First-principles data

Compound & Case & Theory & Remark & Result \\
\hline
amorphous SiO$_2$ surface with an OH density of 4.1 nm⁻² & reaction O-H* + (O)2Hf(C5H5)(NMe2)* → (O)3Hf(C5H5)* + HNMe2 (later ligand exchange; following O-H* + HfCp(NMe2)3 → O-Hf(C5H5)(NMe2)2* + HNMe2 and then O-H* + O-Hf(C5H5)(NMe2)2* → (O)2Hf(C5H5)(NMe2)* + HNMe2; the grafted Hf is bonded to two O of the surface), surface supercell of 1.45 nm² & transition-state theory on ωB97M-V//r²SCAN+rVV10 & r2SCAN+rVV10 missed its lab check on barriers; a lower path may exist; may be largely strain; one patch of a glass that a learned potential made & log10 of the rate constant of crossing the barrier in s⁻¹ (100 °C) -19.2; log10 of the rate constant of crossing the barrier in s⁻¹ (200 °C) -12.8; log10 of the rate constant of crossing the barrier in s⁻¹ (300 °C) -8.5; log10 of the rate constant of crossing the barrier in s⁻¹ (400 °C) -5.6 \\
hydrogen-passivated silicon (001) surface with 2×1 periodicity & reaction Si3H8(g) + H* → Si2H5* + SiH4(g) (exchange with a surface group; the molecule's Si atom gives one of its own H atoms to the leaving group, and takes the surface's) at a surface Si atom, surface supercell of 2.36 nm² & transition-state theory on r²SCAN+rVV10 & not checked against measurements & log10 of the rate constant of crossing the barrier in s⁻¹ (from the adsorbed state, 800 °C) 4.9; log10 of the rate constant of crossing the barrier in s⁻¹ (from the adsorbed state, 1000 °C) 6.1 \\
H-covered Si(001)-2×1, with one C atom just under the site & reaction H* + H* → H2(g) (recombinative desorption) at the two atoms of one dimer (Si-H and Si-H), 2.36 nm² cell & transition-state theory on HSE06-D3(BJ)//r²SCAN+rVV10 & r2SCAN+rVV10 missed its lab check on barriers & log10 of the rate constant of crossing the barrier in s⁻¹ (400 °C) -5.7; log10 of the rate constant of crossing the barrier in s⁻¹ (600 °C) -1.3; log10 of the rate constant of crossing the barrier in s⁻¹ (800 °C) 1.5; log10 of the rate constant of crossing the barrier in s⁻¹ (1000 °C) 3.4 \\
Mo(110) + 0.9 F nm⁻² (terrace) & etch step *MoOF2 + *F → MoOF3(g) (the Mo is an adatom, and takes F from the terrace), cell area 1.12 nm² & transition-state theory on r²SCAN+rVV10 & not checked against measurements; the products lie above the transition state & log10 of the rate constant of crossing the barrier in s⁻¹ (25 °C) 3.5; log10 of the rate constant of crossing the barrier in s⁻¹ (250 °C) 7.3; log10 of the rate constant of crossing the barrier in s⁻¹ (600 °C) 9.4 \\
H-covered GaN(0001), strained by −3.0% in its plane & reaction H* + H* → H2(g) (recombinative desorption) at two neighbouring top atoms (Ga-H and Ga-H), H on three top atoms in four, 0.99 nm² cell & transition-state theory on RPBE//r²SCAN+rVV10 & r2SCAN+rVV10 missed its lab check on barriers & log10 of the rate constant of crossing the barrier in s⁻¹ (700 °C) 2.0; log10 of the rate constant of crossing the barrier in s⁻¹ (900 °C) 4.2; log10 of the rate constant of crossing the barrier in s⁻¹ (1100 °C) 5.7 \\
otherwise H-covered Ge(001)-2×1, with its top layer of Si & reaction Cl* + H* → HCl(g) (recombinative desorption) with one atom from each of two neighbouring top atoms that aren't dimerised (SiH-Cl and SiH-H), 2.56 nm² cell & transition-state theory on HSE06-D3(BJ)//r²SCAN+rVV10 & r2SCAN+rVV10 missed its lab check on barriers; a lower path may exist & log10 of the rate constant of crossing the barrier in s⁻¹ (300 °C) -5.9; log10 of the rate constant of crossing the barrier in s⁻¹ (400 °C) -3.1; log10 of the rate constant of crossing the barrier in s⁻¹ (500 °C) -1.0 \\
beta-Si$_3$N$_4$ (0001) surface, 6.0 NH$_2$/nm² + 6.0 NH/nm² & reaction N-H* + Si(nPr)(OMe)3 → N-Si(nPr)(OMe)2* + MeOH (first ligand exchange), surface supercell of 1.50 nm² & transition-state theory on ωB97M-V//r²SCAN+rVV10 & r2SCAN+rVV10 missed its lab check on barriers; a higher saddle may lie on the way & log10 of the rate constant of crossing the barrier in s⁻¹ (from the adsorbed state, 100 °C) -3.1; log10 of the rate constant of crossing the barrier in s⁻¹ (from the adsorbed state, 200 °C) 0.0; log10 of the rate constant of crossing the barrier in s⁻¹ (from the adsorbed state, 300 °C) 2.1; log10 of the rate constant of crossing the barrier in s⁻¹ (from the adsorbed state, 400 °C) 3.5 \\
H-terminated Ge(001)-(2×1) except at the reaction site & reaction Cl* + H* → HCl(g) (recombinative desorption; both atoms leave one Ge atom) with both atoms from the first of two neighbouring top atoms that aren't dimerised (GeH-Cl and SnH-H), surface supercell of 2.56 nm² & transition-state theory on HSE06-D3(BJ)//r²SCAN+rVV10 & r2SCAN+rVV10 missed its lab check on barriers & log10 of the rate constant of crossing the barrier in s⁻¹ (300 °C) -3.2; log10 of the rate constant of crossing the barrier in s⁻¹ (400 °C) -0.7; log10 of the rate constant of crossing the barrier in s⁻¹ (500 °C) 1.2 \\
otherwise H-terminated Ge(110) & reaction CH3* + H* → CH4(g) (recombinative desorption) at two bonded surface atoms (Ge-CH3 and Sn-H), surface supercell of 1.36 nm² & transition-state theory on rev-vdW-DF2//r²SCAN+rVV10 & r2SCAN+rVV10 missed its lab check on barriers; a higher saddle may lie on the way; the surface rearranged as it relaxed & log10 of the rate constant of crossing the barrier in s⁻¹ (300 °C) -2.3; log10 of the rate constant of crossing the barrier in s⁻¹ (400 °C) 0.0; log10 of the rate constant of crossing the barrier in s⁻¹ (500 °C) 1.8 \\
H-covered Al0.25Ga0.75N(0001)-2×2 with N adatoms & reaction Mg(C5H5)2(g) + H* → MgC5H5* + C5H6(g) (exchange with a surface group; the molecule's C atom bonds to the surface group's H atom, and the rest of the molecule stays on the surface) at a surface N adatom, 1.04 nm² cell & transition-state theory on HSE06-D3(BJ)//r²SCAN+rVV10 & not checked against measurements; a higher saddle may lie on the way; one random arrangement of the alloy; the products lie above the transition state; the saddle covers only a later part of the step & log10 of the rate constant of crossing the barrier in s⁻¹ (from the start of the path, 700 °C) 5.7; log10 of the rate constant of crossing the barrier in s⁻¹ (from the start of the path, 900 °C) 7.0; log10 of the rate constant of crossing the barrier in s⁻¹ (from the start of the path, 1100 °C) 7.8 \\
bare bixbyite-type In$_2$O$_3$(111) & ligand transfer O* + TiF4 → O-TiF3* + F*, which hands F to a top In atom (originally bonded to 5 O), cell area 1.78 nm² & transition-state theory on rev-vdW-DF2//r²SCAN+rVV10 & not checked against measurements; a higher saddle may lie on the way; the ligand ends on another atom & log10 of the rate constant of crossing the barrier in s⁻¹ (from the adsorbed state, 150 °C) 9.7; log10 of the rate constant of crossing the barrier in s⁻¹ (from the adsorbed state, 250 °C) 10.5; log10 of the rate constant of crossing the barrier in s⁻¹ (from the adsorbed state, 350 °C) 11.0 \\
RuAl(110) with 6.0 Cl per square nanometre adsorbed on its terrace & etch step *AlCl2 + *Cl → AlCl3(g) (the Al is an adatom, and takes Cl from the terrace), cell area 1.00 nm² & transition-state theory on RPBE//r²SCAN+rVV10 & not checked against measurements; its electronic state is in doubt; r2SCAN+rVV10's magnetism here may be an artefact; the products lie above the transition state & log10 of the rate constant of crossing the barrier in s⁻¹ (25 °C) 11.6; log10 of the rate constant of crossing the barrier in s⁻¹ (250 °C) 12.1; log10 of the rate constant of crossing the barrier in s⁻¹ (600 °C) 12.4 \\
α-AlF$_3$ (11$\bar{2}$0) surface & ligand transfer F* + Al(CH3)3 → CH3* + AlF(CH3)2, which hands CH3 to a top Al atom (originally bonded to 5 F), cell area 1.39 nm² & transition-state theory on rev-vdW-DF2//r²SCAN+rVV10 & r2SCAN+rVV10 missed its lab check on barriers; a higher saddle may lie on the way; the products lie above the transition state & log10 of the rate constant of crossing the barrier in s⁻¹ (from the adsorbed state, 150 °C) 10.7; log10 of the rate constant of crossing the barrier in s⁻¹ (from the adsorbed state, 250 °C) 11.2; log10 of the rate constant of crossing the barrier in s⁻¹ (from the adsorbed state, 350 °C) 11.5 \\
H-passivated AlN(000$\bar{1}$) & reaction Ga(C2H5)3(g) + H* → Ga(C2H5)2* + C2H6(g) (exchange with a surface group; the molecule's C atom bonds to the surface group's H atom, and the rest of the molecule stays on the surface) at a surface N atom, 3/4 ML H, 1.00 nm² supercell & transition-state theory on r²SCAN+rVV10 & not checked against measurements & log10 of the rate constant of crossing the barrier in s⁻¹ (from the adsorbed state, 1100 °C) 9.0; log10 of the rate constant of crossing the barrier in s⁻¹ (from the adsorbed state, 1350 °C) 9.7; log10 of the rate constant of crossing the barrier in s⁻¹ (from the adsorbed state, 1600 °C) 10.2 \\
Ir(111) with 8.8 F per nm² on its terrace & etch step *IrF4 + *F → IrF5(g) (the Ir is an adatom, and takes F from the terrace), 1.02 nm² cell & transition-state theory on r²SCAN+rVV10 & not checked against measurements; its electronic state is in doubt; the products lie above the transition state & log10 of the rate constant of crossing the barrier in s⁻¹ (from the start of the path, 25 °C) 1.8; log10 of the rate constant of crossing the barrier in s⁻¹ (from the start of the path, 250 °C) 6.5; log10 of the rate constant of crossing the barrier in s⁻¹ (from the start of the path, 600 °C) 9.0 \\